Calculated properties

Crystal; Case; Theory; Remark; Base-10 logarithm of the rate constant (in s⁻¹) for surmounting the barrier from an intermediate at 100 °C; Base-10 logarithm of the rate constant (in s⁻¹) for surmounting the barrier from an intermediate at 200 °C; Base-10 logarithm of the rate constant (in s⁻¹) for surmounting the barrier from an intermediate at 300 °C; Base-10 logarithm of the rate constant (in s⁻¹) for surmounting the barrier from an intermediate at 400 °C
amorphous SiO2 with a surface OH density of 4.1 nm⁻²; "reaction O-H* + SiH3(NsBu2) → O-SiH3* + HNsBu2 (first ligand exchange; NsBu2 = di-sec-butylamido), A_cell = 1.45 nm²"; transition-state theory on HSE06-D3(BJ)//r²SCAN+rVV10; "r2SCAN+rVV10 missed its lab check on barriers; one patch of a glass that a learned potential made; the products lie above the transition state"; 11.2; 11.6; 11.8; 12.0